Computed values

## CaZn2Al2(100) slab [#139], film thickness 6.1 Å
PET-OMat-S (machine-learned potential) results
surface energy: 0.91 J/m2